| compound | space group | system | experimental value | theory | remark | result |
|---|---|---|---|---|---|---|
| Ba2Ag2ZnO2Te2 | I4/mmm | - | - | r2SCAN | - | average electron effective mass 0.12 m₀ |
| Cu3Au-type PtNi3 | - | ferromagnetic | PtNi3 (Cu3Au type (L1_2), ordered, Pm-3m): saturation moment per atom = 0.38 μB (annealed, ordered; extrapolated to 0 K) | OFR2 | - | net spin moment 0.6 μB/atom |
| Li3MgMo2Pd18 | I4mm | - | - | r²SCAN+rVV10 | - | electronic DOS in a window of about ±0.4 eV centered on the Fermi energy 0.844 states/eV per atom |
| ordered AlP0.2As0.4Sb0.4 | I-4m2 | - | - | PBEsol | without LO-TO splitting | highest optical phonon frequency at Γ 398 cm⁻¹ |
| BaZnInGa2 | Imm2 | - | - | PET-OMAD-S (machine-learned potential) | - | lowest optical phonon frequency at Γ (imaginary shown as negative) 62.01 cm⁻¹ |
| ordered Hf2.5Ti0.5Rh4In | P2/m | (100)-plane biaxial strain: -2.4% | - | r2SCAN | - | atomic volume 17 Å^3/atom |
| Al2GaP2As | I4mm | - | - | HSE06 | - | electronic DOS in a window of about ±0.2 eV centered on the Fermi energy 0.312 states/eV per atom |
| YZnAl | P63/mmc | - | - | HISS | - | electronic DOS in a window of about ±0.4 eV centered on the Fermi energy 0.437 states/eV per atom |
| GdAgO2 | R-3m | - | - | PBEsol+U+SOC | - | largest local magnetic moment (spin contribution) 6.803 Bohr magnetons; largest magnitude of the atomic orbital moment μL 0.009 Bohr magnetons |
| SrTiH4 | R-3m | - | - | r²SCAN+SOC | - | electronic DOS in a window of about ±0.2 eV centered on the Fermi energy 0.334 states/eV per atom |
| WRu | P4/nmm | - | - | LDA+SOC | - | electronic DOS in a window of about ±0.2 eV centered on the Fermi energy 1.159 states/eV per atom; average vF 3.853 10⁵ m/s |
| NiO (nickelous oxide) | I4/mmm | magnetic configuration: parallel | NiO (phase not stated): ordered moment = 1.9 μB (for Ni, antiferromagnetic ordered phase) | LDA | - | electronic DOS in a window of about ±0.4 eV centered on the Fermi energy 1.010 states/eV per atom; largest local magnetic moment (spin contribution) 0.005 Bohr magnetons; spin polarization P close to the Fermi level -5.86 % |